Calculated properties

Task: estimate the rev-vdW-DF2 result for SiCl2SiCl3 adsorbed on Si-terminated CoSi2(111) precovered with 2.0 Co(Cp) per nm² (1.49 nm² cell).
Answer: shortest interfacial Si–Co bond, adsorbate Si to surface Co 2.22 Å, d_min(Si_ads-Si_surf) 2.83 Å, length of the longest Cl-Si bond within the adsorbed species 2.17 Å and Si–Si bond length in the adsorbate 2.40 Å

Task: estimate the rev-vdW-DF2 result for SiCl2F adsorbed on the Co/Si termination of CoSi(100).
Answer: shortest interfacial Si–Co bond, adsorbate Si to surface Co 2.22 Å, shortest interfacial Cl–Co bond, adsorbate Cl to surface Co 2.38 Å, internal F-Si bond length of the adsorbate 1.61 Å and length of the longest Si-Cl bond within the adsorbed species 2.27 Å

Task: estimate the r²SCAN+rVV10 result for SiH3(NEt2) adsorbed on bare Co(0001) (coverage 1.19 per nm², intact) (remark: partly dissociated, with a bond stretched by over 18%; at best metastable, as a reacted form is lower in r2SCAN+rVV10).
Answer: closest bonding distance of adsorbate Si to surface Co 2.24 Å, closest bonding distance of adsorbate N to surface Co 2.21 Å, closest bonding distance of adsorbate H to surface Co 1.56 Å, maximum adsorption-induced Si–H bond length change 0.295 Å, maximum adsorption-induced Si–N bond length change 0.088 Å and maximum adsorption-induced C–N bond length change 0.028 Å